DFT results

Q: What does optB88-vdW//r2SCAN+rVV10 give for bis(acetylacetonato)dicarbonylruthenium adsorbed on TiN(111), with a full layer of O in the places of the next N, and H on one O in three (1.62 nm² cell) (remark: not checked against measurements)?
A: The adsorption energy for molecular (undissociated) adsorption, negative if favourable is -1.23 eV.

Task: estimate the rev-vdW-DF2//r2SCAN+rVV10 result for tricarbonyl(cycloheptatriene)molybdenum adsorbed on a full inhibitor layer of butanethiol (bound by BuSH → C4H9S* + ½ H2; 6.1 per nm²), less one molecule per cell, on bare W(110) (1.48 nm² cell) (remark: not checked against measurements; it binds more strongly between the inhibitors; the reference layer relaxed to a lower form).
Answer: adsorption energy for molecular (undissociated) adsorption, negative if favourable -0.62 eV

Q: What does r2SCAN+rVV10 give for MoO2Cl2 adsorbed on a full inhibitor layer of octylphosphonic acid (bound by OctPO3H2 + OH* → PC8H18O3* + H2O; 4.1 per nm²), less one molecule per cell, on amorphous SiO2 surface bearing 4.1 OH groups per nm² (1.45 nm² supercell) (remark: not checked against measurements; one patch of a glass that a learned potential made; the reference layer relaxed to a lower form; the slab has a lower form)?
A: The adsorption energy for molecular (undissociated) adsorption, negative if favourable is -0.42 eV.

Q: What does optB88-vdW//r2SCAN+rVV10 give for MoO2Cl2 adsorbed on a full inhibitor layer of butanethiol (bound by BuSH + OH* → C4H9S* + H2O; 3.8 per nm²) on surface-hydroxylated (-111)-oriented monoclinic HfO2 carrying 2.3 terminally bound and 2.3 bridged OH per nm² (1.31 nm² supercell) (remark: not checked against measurements)?
A: The adsorption energy for molecular (undissociated) adsorption, negative if favourable is -1.13 eV.